DFT results

A W atom (bonded to 6 F, and to N of the surface) of intact adsorbed WF6 on amorphous Si3N4 with 4.3 F and 4.3 NH per nm² (coverage 0.86 per nm²) was studied in r2SCAN ΔSCF on r2SCAN+rVV10 geometries (remark: not checked against measurements; one small patch, and a learned potential made the glass; the surface is metastable, as it has a lower form; at best metastable, as a reacted form is lower; less sure, as electrons probably drifted into a level that the hole pulls down; less sure for a transition metal in a compound), where its core-level W 4f7/2 binding-energy shift (relative to W bonded to 6 F in gaseous WF6) equals -3.11 eV and its final-state (screening) part of the W 4f7/2 shift (relative to W bonded to 6 F in gaseous WF6) equals -1.73 eV.